First-principles data

monoclinic Ir₃Ni₃Cu in Cm | r2SCAN | mean distance between the iridium site and the 12 closest atoms 2.600 Å